DFT results

formula; space group; case; theory; remark; result
alpha-quartz SiO2; P3221; F on O's site, net spin 0 μB at charge +1 and 1 μB at charge 0; HISS; "one charge is never the lowest (negative U); one vibration describes it poorly; such barriers missed their lab check, and real ones can be far lower"; classical hole-capture energy barrier from the crossing of the configuration-coordinate curves, initial charge 0 2.26 eV
B2 nickel monoaluminide; -; Mn(Ni); GGA-PBEsol; not checked against measurements; "defect relaxation volume 0.6 Å^3; site-projected magnetic moment at the solute, μ_solute 0.0 Bohr magnetons; total magnetization change on defect formation 0.0 Bohr magnetons; dE_f/dε for biaxial strain in the (001) plane, tension positive -4 meV/%; formation energy change per unit tensile strain under [100] uniaxial stress -1 meV/%"